{"formula": "Hf2PbSrSi6O18", "sg": "No. 149", "xc": "PBEsol", "hole eff. mass (directional harmonic avg.) [m_0]": 1.929, "mixing enthalpy with respect to P-6c2 PbHfSi3O9 and P-6c2 SrHfSi3O9 [meV/atom]": -0.120}